DFT results

Calculations on Cu2Sb2Se5 (space group C2/m) with r²SCAN+rVV10 yield a free-carrier plasma frequency of 2.39 eV, a √⟨v_F²⟩ of 3.18 ×10⁵ m/s, a ρ0λ product of 29.3 ×10⁻¹⁶ Ω m², a lowest plasma frequency ωp of 1.70 eV, a Drude plasma energy (maximum over directions) of 3.13 eV and a ρλ product along the best axis of 16.9 ×10⁻¹⁶ Ω m².

With r2SCAN, we obtain for Mg6ZnBi (space group Amm2) a free-carrier plasma frequency of 5.53 eV, a √⟨v_F²⟩ of 8.32 ×10⁵ m/s, a ρ0λ product of 14.1 ×10⁻¹⁶ Ω m², a lowest plasma frequency ωp of 4.94 eV, a Drude plasma energy (maximum over directions) of 6.14 eV and a ρλ product along the best axis of 11.8 ×10⁻¹⁶ Ω m².

With r2SCAN, we obtain for TaCrPt6 (space group P4/mmm) a free-carrier plasma frequency of 3.52 eV, a √⟨v_F²⟩ of 3.50 ×10⁵ m/s, a ρ0λ product of 15.9 ×10⁻¹⁶ Ω m², a lowest plasma frequency ωp of 3.14 eV, a Drude plasma energy (maximum over directions) of 3.69 eV and a ρλ product along the best axis of 14.7 ×10⁻¹⁶ Ω m².

With r²SCAN+rVV10, we obtain for SnSbAs (space group P3m1) a free-carrier plasma frequency of 9.79 eV, a √⟨v_F²⟩ of 13.1 ×10⁵ m/s, a ρ0λ product of 7.15 ×10⁻¹⁶ Ω m², a lowest plasma frequency ωp of 9.70 eV, a Drude plasma energy (maximum over directions) of 9.95 eV and a ρλ product along the best axis of 7.12 ×10⁻¹⁶ Ω m².

Calculations on Ca3NiGe3 (space group C2/m) with r2SCAN yield a free-carrier plasma frequency of 2.90 eV, a √⟨v_F²⟩ of 4.44 ×10⁵ m/s, a ρ0λ product of 27.6 ×10⁻¹⁶ Ω m², a lowest plasma frequency ωp of 2.08 eV, a Drude plasma energy (maximum over directions) of 3.92 eV and a ρλ product along the best axis of 15.8 ×10⁻¹⁶ Ω m².

Calculations on Li2Ti2RhIrGa2 (space group P-4m2) with r2SCAN yield a free-carrier plasma frequency of 3.29 eV, a √⟨v_F²⟩ of 3.02 ×10⁵ m/s, a ρ0λ product of 14.7 ×10⁻¹⁶ Ω m² and a current spin polarization of -65 %.

With r2SCAN, we obtain for V3Mo7 (space group C2/m) a free-carrier plasma frequency of 6.59 eV, a √⟨v_F²⟩ of 7.16 ×10⁵ m/s, a ρ0λ product of 8.60 ×10⁻¹⁶ Ω m², a lowest plasma frequency ωp of 6.47 eV, a Drude plasma energy (maximum over directions) of 6.73 eV and a ρλ product along the best axis of 8.22 ×10⁻¹⁶ Ω m².

With r²SCAN+rVV10, we obtain for TiTeS (space group P3m1) a free-carrier plasma frequency of 1.69 eV, a √⟨v_F²⟩ of 2.71 ×10⁵ m/s, a ρ0λ product of 53.4 ×10⁻¹⁶ Ω m², a lowest plasma frequency ωp of 0.54 eV, a Drude plasma energy (maximum over directions) of 2.04 eV and a ρλ product along the best axis of 38.4 ×10⁻¹⁶ Ω m².